Formula	System	Method	Remark	Stable charge with the Fermi level at the VBM of β-Ga2O3 [e]	Ground-state charge q at the n-type limit (EF = CBM) of β-Ga2O3 [e]
Mg on Ga's site near the interface of amorphous Al2O3 on β-Ga2O3(-201)	2.2 Å into the β-Ga2O3 from interface 1	TASK	one site in one model; shallow levels aren't counted	0.00	-1
oxygen vacancy (V_O) in the vicinity of the β-Ga2O3(-201)/amorphous SiO2 interface	1.0 Å into the β-Ga2O3 from interface 1	DFT-HSE06	one site in one model; shallow levels aren't counted	2	0.00